DFT results

crystal  symmetry  system  functional  result  experiment
Mg3WO6  R3  -  r2SCAN  elastic modulus C13 88.28 GPa; elastic modulus C33 278.6 GPa; elastic modulus C44 81.65 GPa; Poisson's ratio (Hill) 0.271; polycrystalline longitudinal sound velocity 7.065 km s⁻¹; polycrystalline transverse sound velocity 3.963 km s⁻¹  -
ordered Mg0.4Hg0.4Zn0.2Te  I-4m2  -  PBEsol  elastic modulus C13 34.89 GPa; elastic modulus C33 51.66 GPa; elastic modulus C44 18.78 GPa; Poisson's ratio (Hill) 0.345; polycrystalline longitudinal sound velocity 3.193 km s⁻¹; polycrystalline transverse sound velocity 1.552 km s⁻¹  -
copper cadmium aluminum telluride CuCd2AlTe4  I-42m  -  PBEsol  elastic modulus C13 40.94 GPa; elastic modulus C33 65.05 GPa; elastic modulus C44 24.83 GPa; Poisson's ratio (Hill) 0.331; polycrystalline longitudinal sound velocity 3.598 km s⁻¹; polycrystalline transverse sound velocity 1.808 km s⁻¹  -
cobalt tungsten silicide Co5WSi4  P4/mmm  -  PBEsol  elastic modulus C13 227.4 GPa; elastic modulus C33 288.9 GPa; elastic modulus C44 99.48 GPa; maximum local spin moment 0.529 μ_B; Poisson's ratio (Hill) 0.356; polycrystalline longitudinal sound velocity 6.213 km s⁻¹  -
intermetallic CdTiGa2  P4/mmm  -  HSE06  elastic modulus C13 59.48 GPa; elastic modulus C33 191.5 GPa; elastic modulus C44 41.66 GPa; Poisson's ratio (Hill) 0.275; polycrystalline longitudinal sound velocity 4.843 km s⁻¹; polycrystalline transverse sound velocity 2.700 km s⁻¹  -
NiS2  P-3m1  -  r2SCAN+D3(BJ)  elastic modulus C13 32.17 GPa; elastic modulus C33 38.53 GPa; elastic modulus C44 18.12 GPa; Poisson's ratio (Hill) 0.265  -
intermetallic MnIrCoAl  P4/nmm  -  r2SCAN  elastic modulus C13 134.5 GPa; elastic modulus C33 263.1 GPa; elastic modulus C44 130.3 GPa; maximum local spin moment 3.540 μ_B; element-resolved orbital moment for the most magnetic element 0.035 μ_B; Poisson's ratio (Hill) 0.268  -
Ca6SO2Br6  P-31m  using the Ca6SO2Cl6 cell parameters  rVV10  elastic modulus C13 40.57 GPa; elastic modulus C33 91.51 GPa; elastic modulus C44 25.27 GPa; Poisson's ratio (Hill) 0.310  -
MgGeAs2  P-4m2  -  PBEsol  elastic modulus C13 43.76 GPa; elastic modulus C33 93.13 GPa; elastic modulus C44 24.40 GPa; Poisson's ratio (Hill) 0.342; polycrystalline longitudinal sound velocity 4.453 km s⁻¹; polycrystalline transverse sound velocity 2.180 km s⁻¹  -
ordered AuAl0.5Ga0.5O2  R-3m  -  HSE12s  elastic modulus C13 110.2 GPa; elastic modulus C33 524.5 GPa; elastic modulus C44 35.05 GPa; Poisson's ratio (Hill) 0.332; polycrystalline longitudinal sound velocity 5.379 km s⁻¹; polycrystalline transverse sound velocity 2.698 km s⁻¹  -
yttrium gallium chloride YGaCl6  R-3  using the BiGaCl6 cell parameters  r2SCAN  elastic modulus C13 18.94 GPa; elastic modulus C33 62.07 GPa; elastic modulus C44 28.45 GPa; Poisson's ratio (Hill) 0.183; polycrystalline longitudinal sound velocity 4.060 km s⁻¹; polycrystalline transverse sound velocity 2.529 km s⁻¹  -
Ga4BP5  I-4m2  -  r2SCAN  elastic modulus C13 64.95 GPa; elastic modulus C33 175.0 GPa; elastic modulus C44 76.96 GPa; Poisson's ratio (Hill) 0.228; empirically estimated Vickers hardness 9.843 GPa; polycrystalline longitudinal sound velocity 6.783 km s⁻¹  -
intermetallic SrCuBi  P-6m2  -  r2SCAN  elastic modulus C13 15.36 GPa; elastic modulus C33 76.32 GPa; elastic modulus C44 20.77 GPa; Poisson's ratio (Hill) 0.247; polycrystalline longitudinal sound velocity 3.450 km s⁻¹; polycrystalline transverse sound velocity 2.000 km s⁻¹  -
ordered Cs0.5Rb0.5MgSb0.75As0.25  I4mm  using the Cs2K2Mg4Sb3As cell parameters  HSE06  elastic modulus C13 12.57 GPa; elastic modulus C33 25.79 GPa; elastic modulus C44 8.79 GPa; Poisson's ratio (Hill) 0.239; polycrystalline longitudinal sound velocity 3.133 km s⁻¹; polycrystalline transverse sound velocity 1.834 km s⁻¹  -
intermetallic MoPt3  R-3m  -  r2SCAN  elastic modulus C13 166.5 GPa; elastic modulus C33 448.0 GPa; elastic modulus C44 69.68 GPa; Poisson's ratio (Hill) 0.361; polycrystalline longitudinal sound velocity 4.534 km s⁻¹; polycrystalline transverse sound velocity 2.117 km s⁻¹  -
zirconium platinum nickel germanide Zr2PtNiGe2  R3m  -  PBEsol  elastic modulus C13 101.1 GPa; elastic modulus C33 263.9 GPa; elastic modulus C44 71.06 GPa; Poisson's ratio (Hill) 0.298; polycrystalline longitudinal sound velocity 5.273 km s⁻¹; polycrystalline transverse sound velocity 2.830 km s⁻¹  -
intermetallic IrPt  I41/amd  -  PBEsol  elastic modulus C13 251.9 GPa; elastic modulus C33 509.8 GPa; elastic modulus C44 176.4 GPa; Poisson's ratio (Hill) 0.301; polycrystalline longitudinal sound velocity 4.955 km s⁻¹; polycrystalline transverse sound velocity 2.643 km s⁻¹  -
NiAs-type AuSn  -  -  HSE06  elastic modulus C13 55.75 GPa; elastic modulus C33 158.8 GPa; elastic modulus C44 26.48 GPa; Poisson's ratio (Hill) 0.377; polycrystalline longitudinal sound velocity 3.132 km s⁻¹; polycrystalline transverse sound velocity 1.392 km s⁻¹  Poisson's ratio 0.3 (δ, bulk specimen, resonance)
Sr2SBr2  R-3m  -  BEEF-vdW  elastic modulus C13 8.09 GPa; elastic modulus C33 19.72 GPa; elastic modulus C44 4.01 GPa; Poisson's ratio (Hill) 0.287  -
YZrPt2  P4/mmm  -  r2SCAN  elastic modulus C13 104.6 GPa; elastic modulus C33 192.2 GPa; elastic modulus C44 23.96 GPa; Poisson's ratio (Hill) 0.384; polycrystalline longitudinal sound velocity 3.910 km s⁻¹; polycrystalline transverse sound velocity 1.698 km s⁻¹  -
lithium strontium selenide Li2SrSe2  P-3m1  -  r2SCAN  elastic modulus C13 22.80 GPa; elastic modulus C33 79.14 GPa; elastic modulus C44 30.33 GPa; Poisson's ratio (Hill) 0.211; polycrystalline longitudinal sound velocity 4.554 km s⁻¹; polycrystalline transverse sound velocity 2.757 km s⁻¹  -
intermetallic ZnTiGa2  P4/mmm  using the MgTiGa2 cell parameters  HSE06  elastic modulus C13 38.75 GPa; elastic modulus C33 176.5 GPa; elastic modulus C44 44.42 GPa; Poisson's ratio (Hill) 0.216; polycrystalline longitudinal sound velocity 4.824 km s⁻¹; polycrystalline transverse sound velocity 2.902 km s⁻¹  -
intermetallic Nb2Mg  I4/mmm  -  r2SCAN  elastic modulus C13 59.12 GPa; elastic modulus C33 92.66 GPa; elastic modulus C44 39.69 GPa; Poisson's ratio (Hill) 0.310; polycrystalline longitudinal sound velocity 4.888 km s⁻¹; polycrystalline transverse sound velocity 2.563 km s⁻¹  -
Ti2Ir2Co2ZnGa  P-4m2  -  r2SCAN  elastic modulus C13 177.2 GPa; elastic modulus C33 245.7 GPa; elastic modulus C44 119.8 GPa; maximum local spin moment 1.127 μ_B; Poisson's ratio (Hill) 0.338; polycrystalline longitudinal sound velocity 5.122 km s⁻¹  -